Calculated properties

Calculations on an ordered monolayer of the alkyne C14H26 (R-C≡CH → RCC* + ½ H2, R = dodecyl) on bare Cu(100) (4.51 molecules per nm², 2 per cell) with rev-vdW-DF2 (remark: this kind of calculation missed its lab check) yield a ML thickness (top atom of uncoated substrate to top atom of film, leaving out H) of 13.9 Å. With rev-vdW-DF2, we obtain for an ordered monolayer of the sulfonic acid C10H5F17O3S (R-SO3H → RSO3* + ½ H2, R = 1H,1H,2H,2H-perfluorodecyl) on bare W(110) (3.54 molecules per nm², 1 per cell) (remark: this kind of calculation missed its lab check) a ML thickness (top atom of uncoated substrate to top atom of film, leaving out H) of 15.4 Å.